Calculated properties

Calculations on the aqueous-phase hydrolysis of the Si-O linkage by water in the Si(OSiH<sub>3</sub>)F<sub>2</sub>-OSiH<sub>3</sub> cluster representing SiO<sub>2</sub> (pure water, 6 explicit water molecules added, associative alternative to the lowest pathway identified) with ωB97M-V/C-PCM//B3LYP-D4 (remark: this method missed its lab check) yield a Gibbs free energy of activation ΔG‡ at 25 °C for the greatest climb from the reactants or any previously reached minimum of 46.3 kJ mol⁻¹.

Calculations on the aqueous oxidation of the Si-H bond of Si(OH)3-H by H2O2 with F⁻ (3 further explicit waters, etchant at 1 mol/L, its parts already together, an alternative to the lowest path found, multistep oxidation) with DLPNO-CCSD(T)/CBS//B3LYP-D4 plus ωB97M-V/SMD solvation (remark: this method missed its lab check) yield a Gibbs free energy of activation ΔG‡ at 25 °C for the greatest climb from the reactants or any previously reached minimum of 95.2 kJ mol⁻¹.